1. Si2CGe [P63mc], -1.5% biaxial strain in the (0001) plane: r²SCAN room-temperature resistivity 41.6 μΩ cm
2. MgZnAg2 [Fm-3m]: r²SCAN room-temperature resistivity 4.7 μΩ cm
3. SrCu2In2 [I4/mmm], constrained to the SrIr2In2 lattice: r²SCAN room-temperature resistivity 12.2 μΩ cm
4. TiNb4CN4 [P3m1]: r²SCAN room-temperature resistivity 59.2 μΩ cm
5. NbWTiC3 [Cm]: GGA-PBEsol (remark: doubtful) room-temperature resistivity 140.2 μΩ cm
6. rock-salt tantalum carbide [Fm-3m], applied [001]–[110] shear of +2.25%: r²SCAN (remark: doubtful) room-temperature resistivity 19.8 μΩ cm [observed: unstrained TaC (NaCl type, Fm-3m): resistivity = 30 μΩ cm]
7. HfCu3S4 [P-43m]: GGA-PBEsol room-temperature resistivity 102.1 μΩ cm
8. HfNbCSn [P63mc]: r²SCAN room-temperature resistivity 30.9 μΩ cm
9. BaCuZnAs2 [I-4m2]: GGA-PBEsol room-temperature resistivity 42.5 μΩ cm
10. SrRhAl6 [P4/mmm]: GGA-PBEsol room-temperature resistivity 13.3 μΩ cm
11. TiMo7 [Cmmm]: r²SCAN room-temperature resistivity 5.8 μΩ cm
12. Ba2SrGa2 [P-3m1]: r²SCAN (remark: doubtful) room-temperature resistivity 116.9 μΩ cm